Calculated properties

formula; case; functional; remark; energy of the final state relative to the neutral dangling bond alone, H2 in the gas and an electron at the conduction edge of In0.5Ga0.5As [eV]
a Ga dangling bond (backed by three As) near the interface of Al2O3 on In0.5Ga0.5As(110); 1.2 Å into the In0.5Ga0.5As from interface 1, the upper (110) face of In0.5Ga0.5As against Al2O3, total charge -1, reaction: Ga-H + H in a bond of the channel → bare Ga + H2; HSE06 hybrid DFT; "one path at one site in one model; the atom ends bonded to another, not bare; the bonds that change differ from those named; not checked against measurements"; 0.56